Calculated properties

formula & symmetry & method & remark & energy of mixing from MgAgInSe3 and MgAgInS3 in the Cm structure [meV/atom] \\
\hline
MgAgInSe$_2$S & Cm & CAM-B3LYP & doubtful: it includes the strain energy of another functional's geometry & 13.26 \\
MgAgInSeS$_2$ & Cm & CAM-B3LYP & doubtful: it includes the strain energy of another functional's geometry & 12.45 \\